rev-vdW-DF2//r2SCAN+rVV10 run on amorphous Al2O3 film surface with an areal OH density of 7.2/nm², reaction [C2H5O]* + Hf(NMe2)4 → NMe2* + [C2H5O]Hf(NMe2)3 (Hf(NMe2)4 = tetrakis(dimethylamido)hafnium) at a full inhibitor layer of ethanol (bound by EtOH + OH* → C2H5O* + H2O; 5.4 per nm²), lateral cell area: 1.11 nm² (remark: not checked against measurements; from a constrained structure, not a true saddle; one patch of a glass that a learned potential made; the products lie above the transition state; the slab has a lower form) finished: energy of the transition state with respect to the separated reactants = 0.53 eV
HISS run on diamond cubic silicon, gold on a lattice site next to antimony on a lattice site, total spin moment of 1 μB in the +1 charge state and 2 μB in the 0 charge state (remark: the spin is unsure; this method missed its lab check) finished: (0/+) charge transition level above the VBM = 0.37 eV, (0/+) charge transition level below the CBM = 1.05 eV
HSE06 on r2SCAN geometries run on amorphous 1:1:2 indium-gallium-zinc oxide, In atom (neighbours O at 2.04, 2.09, 2.12, 2.14 and 2.31 Å; nearest metal Zn at 2.92 Å; 4.61 Å from the defect) at an O vacancy (charge +1; the missing O was bonded to 2 Ga and 1 Zn; nearest metals Ga at 1.7 Å, Ga at 2.2 Å, Ga at 3.1 Å, Zn at 3.3 Å and Zn at 3.4 Å) (remark: not checked against measurements; a learned potential made the glass; this method's Ga and In couplings were 30 to 70% too small in two measured radicals; the isotropic part lacks core polarization; this form is never the stable one in HSE06) finished: ¹¹⁵In isotropic hyperfine coupling constant = 162 MHz, principal ¹¹⁵In hyperfine coupling constant of least magnitude = 159 MHz, principal value of A(¹¹⁵In) with the second-largest magnitude = 160 MHz, principal ¹¹⁵In hyperfine coupling constant of greatest magnitude = 168 MHz
r2SCAN+rVV10 run on lanthanum and tungsten co-doped tetragonal-phase Hf0.5Zr0.5O2 (P42/nmc), at 12.5% and 6.25% of cation sites, respectively, stress-free, Hf13Zr13La4W2O64 SQS supercell, one configuration (remark: not checked against measurements; the tetragonal cell is distorted, and is tetragonal only on average) finished: ⟨ε∞⟩ = 4.88
ωB97X-D3(BJ) run on gaseous TiCl2Br, name: bromodichlorotitanium finished: distance from the titanium centre to a ligand chlorine atom = 2.188 angstrom, Ti–Br distance = 2.337 angstrom, bond angle ∠(Br–Ti–Cl) = 120 degrees, θ(Cl–Ti–Cl) = 120 degrees
B2GP-PLYP-D3(BJ)//ωB97X-D3(BJ) run on process TaH2Cl(g) + e⁻ → TaHCl(g) + H⁺(g) + 2e⁻ (remark: not checked against measurements; a ground state's spin is unsure) finished: thermochemical threshold Eth(0 K) = 16.77 eV
scalar-relativistic r2SCAN run on an isolated pair of neutral P and Ni atoms, lowest electronic state found finished: HOMO eigenvalue at an interatomic distance of 0.2 Å = -3.99 eV, HOMO eigenvalue at an interatomic distance of 0.25 Å = -3.67 eV, HOMO eigenvalue at an interatomic distance of 0.3 Å = -3.39 eV, HOMO eigenvalue at an interatomic distance of 0.35 Å = -2.51 eV, HOMO eigenvalue at an interatomic distance of 0.4 Å = -5.28 eV, HOMO eigenvalue at an interatomic distance of 0.45 Å = -6.12 eV
ωB97M-V//ωB97X-D3(BJ) run on gas-phase dissociative electron attachment e⁻ + GaMe2Br → GaMeBr⁻ + CH3 (remark: not checked against measurements) finished: thermochemical threshold Eth(0 K) = 1.17 eV
r2SCAN on r2SCAN+rVV10 geometries run on clean amorphous InGaZnO4, surface Zn atom (bonded to 4 O; 1.4 Å below the adsorbate-free surface's top heavy atom) beside reacted SiH2I2 (split into H2ISi (on O) and I (on Zn)), adsorbate coverage of 0.86 per nm² (remark: one small patch, and a learned potential made the glass; other products may be lower) finished: Bader charge on Zn in the ground state = 1.30 e, Zn Bader charge (core-hole state, incl. hole charge) = 1.89 e
ωB97M-V/SMD//B3LYP-D4 run on the fourth transition state in the aqueous cleavage of the Ge-O bond of GeCl3-OGeH3 (a cluster model of GeO2) by water, 3 further explicit waters, in pure water, associative path; at this point: Ge-O breaks (remark: the vibrations don't confirm a saddle) finished: Wiberg bond index of the Ge–O bond to the leaving group = 0.14, IAO-derived charge of the germanium center = 1.25 e, leaving-oxygen IAO charge = -0.81 e
transition-state theory on rev-vdW-DF2//r2SCAN+rVV10 run on pristine Cu(111), reaction [C2HN3]H* + RuO4 → [C2HN3]ORuO2(OH)* at a full inhibitor layer of 1,2,4-triazole (bound by triazole → C2H2N3* + ½ H2; 5.4 per nm²), in-plane cell area 1.48 nm², pressure of the gas 10 Pa (remark: not checked against measurements; from a constrained structure, not a true saddle; with estimated vibrations) finished: log10 of the site-normalised net rate (s⁻¹) at 150 °C, parallel reactions not considered = -10.8, log10 of the site-normalised net rate (s⁻¹) at 250 °C, parallel reactions not considered = -8.6, log10 of the site-normalised net rate (s⁻¹) at 350 °C, parallel reactions not considered = -7.1
r2SCAN with spin–orbit coupling + Boltzmann transport with a constant mean free path run on LaPd in Cmcm, r2SCAN-relaxed structure, a < c < b (remark: the same calculation in r2SCAN missed its lab check) finished: ordinary RH (B ∥ a, B → 0, 295 K) = -1.96 ×10⁻¹⁰ m³/C, low-field ordinary Hall constant at 295 K for a field applied along the b direction (positive if hole-like) = 0.270 ×10⁻¹⁰ m³/C, ordinary Hall coefficient R0 in the low-field limit (T = 295 K, H ∥ c, negative for electrons) = -0.430 ×10⁻¹⁰ m³/C, low-field ordinary Hall constant at 295 K, averaged over field directions (positive if hole-like) = -0.708 ×10⁻¹⁰ m³/C
HSE06 run on polar orthorhombic (Pca21) HfO2 with Er on 18.8% of the cation sites and compensating vacancies on 4.69% of the O sites, stress-free, one quasi-random Hf26Er6O61 cell, single domain, axis 1 the long one and 3 along the polarization as counted from fluorite (remark: not checked against measurements; the polar phase is strongly distorted; functionals disagree widely) finished: piezoelectric coefficient d33 = -0.3 pm/V, effective d33,f of a film clamped by its substrate, along c = -0.02 pm/V
rev-vdW-DF2 run on the reaction CH2NH* → CH2* + NH* on Sc/Si-terminated ScSi(010) (axes c < a < b) (remark: the program warned about an electronic state) finished: breaking C-N bond distance at the TS = 2.09 angstrom, imaginary frequency of the transition state (magnitude, rigid slab) = 643 cm⁻¹, q_ads(TS), net Bader charge = -1.85 e, ZPE(TS) − ZPE(reactant state) = -0.09 eV
r2SCAN+rVV10 run on amorphous TiO2 film surface with an areal OH density of 4.1/nm², reaction [C6H5N]H* + Ti(NMe2)4 → [C6H5N]Ti(NMe2)3* + HNMe2 (Ti(NMe2)4 = tetrakis(dimethylamido)titanium) at a full inhibitor layer of aniline (bound by aniline + OH* → C6H6N* + H2O; 2.7 per nm²), lateral cell area: 1.46 nm² (remark: not checked against measurements; one patch of a glass that a learned potential made) finished: energy of the transition state with respect to the separated reactants = -0.10 eV, Ea from the adsorbed state = 1.03 eV, energy change of reaction from isolated reactants to adsorbed products = -1.46 eV, E(separated products) − E(separated reactants) = -0.93 eV
transition-state theory on optB88-vdW//r2SCAN+rVV10 run on amorphous SiO2 film surface with an areal OH density of 4.1/nm², reaction [C2F3O2]* + MoCl5 → Cl* + [C2F3O2]MoCl4 at a full inhibitor layer of CF3COOH (bound by CF3COOH + OH* → C2O2F3* + H2O; 3.4 per nm²), less one molecule per cell,, in-plane cell area 1.45 nm², pressure of the gas 10 Pa (remark: not checked against measurements; one patch of a glass that a learned potential made; the slab has a lower form; with estimated vibrations) finished: common logarithm of the forward reaction rate coefficient (per second, from the adsorbed state) at 400 °C = -1.5
r2SCAN run on Σ9 (114)[1-10] symmetric tilt grain boundary in bcc Mo, pulled perpendicular to the grain boundary at fixed cross-section and 0 K, 36-site bicrystal cell, 4.5 Å across at minimum, grains 14 Å thick, energy cutoff of 520 eV finished: mean lateral stress (at the highest normal stress, tension positive) = 14.5 GPa, shear stress on the boundary plane (at the highest normal stress) = 0.0 GPa
r2SCAN-D4//ωB97X-D3(BJ) run on the gas-phase dissociative ionization e⁻ + GeF4(NH3) → GeF4 + NH3⁺ + 2 e⁻ (remark: not checked against measurements) finished: thermochemical threshold Eth(0 K) = 10.72 eV
optB88-vdW//rev-vdW-DF2 run on CH3C(C)NC(ads) on CoSi(100) with Co/Si termination (remark: the same calculation in rev-vdW-DF2 missed its lab check) finished: reaction energy to form it from the gases CH4, NH3 and H2 = 5.50 eV
HSE06 run on wurtzite GaN with Ca on 8.33% of the cation sites and Sn on 8.33% of the cation sites, stress-free, one quasi-random Ga40Ca4Sn4N48 cell (remark: this method missed its lab check) finished: calculated energy band gap (counting any defect levels) = 2.4 eV
HSE06 run on HfZrO4 in Pc, Al on Zr's site next to a vacancy of O, polar orthorhombic phase, Hf and Zr in alternate (001) planes, charge +2, spin 1/2, on the O site with 2 Hf and 2 Zr at a mean 2.19 Å, about C1 symmetry, nucleus: Zr with 7 O at 2.04 to 2.51 Å, 2.51 Å from the atom with the most spin (remark: the isotropic part lacks core polarization) finished: b(⁹¹Zr) (axial hf coupling, A∥ = a + 2b) = -0.31 MHz
ωB97M-V/SMD//B3LYP-D4 run on reaction of the HF2⁻ anion with Ge(OH)3–SnH3 (model compound for GeSn) that cleaves the Ge–Sn linkage in water, with 3 extra explicit water molecules and 1 M etchant, via an associative route (remark: this method missed its lab check) finished: Gibbs free energy barrier at 25 °C (largest rise from the reactants or any preceding minimum) = 109.8 kJ mol⁻¹, log10 of the per-bond transition state theory rate in s⁻¹ at 25 °C in 1 M etchant = -6.4, log10 k_Eyring (second order, per bond, k in L mol⁻¹ s⁻¹, dilute limit, 25 °C) = -6.4
r2SCAN (VASP) run on GaAs (gallium arsenide) in F-43m, Sc substituting for Ga at the (110) antiphase boundary, boundary with a lateral offset from the ideal structure, 0 charge state, energy at its bulk site set to zero (remark: not checked against measurements; the reference site may not be converged) finished: site energy ΔE with a coordination shell of 1 Ga and 3 As, 0.9 Å from the central plane of the planar defect = 0.781 eV, E_seg (3.0 Å from the fault midplane, coordinated by 4 As) = -0.104 eV, E_seg (5.0 Å from the fault midplane, coordinated by 4 As) = -0.003 eV, E_seg (7.0 Å from the fault midplane, coordinated by 4 As) = -0.043 eV
PBE0-D3(BJ)//ωB97X-D3(BJ) run on addition channel of the gas-phase MoO2Br2 + BCl3 reaction leading to MoO(BCl2O)Br2Cl (remark: not checked against measurements) finished: 298 K reaction enthalpy = -45.4 kJ mol⁻¹